| Crystal | Space group | System | Theory | Remark | Minimum eigenvalue of the elastic dipole tensor P(q = +2), electron chemical potential at the VBM (positive for a defect that expands the host) [eV] | Intermediate principal value of the elastic dipole tensor (positive = expansive) for charge state +2, Fermi level at the VBM [eV] | Largest elastic dipole eigenvalue at charge +2, Fermi energy at the valence-band maximum (positive if the lattice expands) [eV] |
|---|---|---|---|---|---|---|---|
| monoclinic HfO2 | P21/c | Si on Hf's site next to interstitial Cu, in its lowest form at each charge | HSE06 | the supercell may bias an open shell's anisotropy; not checked against measurements | -13.3 | 3.2 | 10.4 |